First-principles data

- Ir (iridium) in Fm-3m, antimony replacing iridium at the 60-degree (1/2)⟨110⟩ dislocation, Burgers vector 1/2⟨110⟩, line along ⟨110⟩, glide plane (111), one defect per 8.1 Å of line: DFT-PBEsol distance of the lowest-energy site from the dislocation core centre 3.5 angstrom
- GaAs in F-43m, As vacancy at the As core of the Lomer edge dislocation, Burgers vector 1/2⟨110⟩, line along ⟨110⟩, glide plane (001), core structure: 5/7 ring, one defect per 16.0 Å of line: DFT-r2SCAN (remark: the crystal between the cell's cores is strongly sheared) distance from the dislocation core center to the most stable site, q = -1 1.9 angstrom, excess Voronoi volume of its most stable site in the clean dislocation core, for charge state -1 4.2 %
- GaP (gallium phosphide) in F-43m, vacant Ga site at the Ga-core 30° Shockley partial dislocation, Burgers vector 1/6⟨112⟩, line along ⟨110⟩, glide plane (111), core structure: glide set, with its core atoms paired along the line, one defect per 15.4 Å of line: DFT-r2SCAN distance from the dislocation core center to the most stable site, q = -1 0.8 angstrom, excess Voronoi volume of its most stable site in the clean dislocation core, for charge state -1 1.2 %